| compound | symmetry | theory | result |
|---|---|---|---|
| PdIn4 | Ccce | MACE-MPA-0 (machine-learned potential) | shear modulus (Hill average) 5.90 GPa; Young's modulus (Hill average) 16.90 GPa; highest zone-centre vibration of the computed cell 144.5 cm⁻¹; Poisson's ratio (Hill average) 0.432; longitudinal speed of sound in a polycrystal 2.538 km/s; transverse speed of sound in a polycrystal 0.877 km/s |
| Ti$_6$CN$_5$ | #12 | GFN1-xTB (tight binding) | shear modulus (Hill average) 109.4 GPa; Young's modulus (Hill average) 285.1 GPa; Poisson's ratio (Hill average) 0.303 |